Calculated properties

Task: estimate the r2SCAN meta-GGA result for Ti6CuGa2 [P-62m].
Answer: shortest Ti–Cu distance 2.50 Å and shortest Ti–Ga distance 2.71 Å

Q: What does r2SCAN meta-GGA give for MoRh2 [Pnma]?
A: The shortest Mo–Rh distance is 2.66 Å.

Q: What does r2SCAN meta-GGA give for PN2H [P2/c]?
A: The shortest N–H distance is 1.02 Å and the shortest P–N distance is 1.57 Å.

Task: estimate the r2SCAN+rVV10 result for K3Y3ThTe8 [R-3m].
Answer: shortest Y–Te distance 3.09 Å, shortest Th–Te distance 3.15 Å and shortest K–Te distance 3.49 Å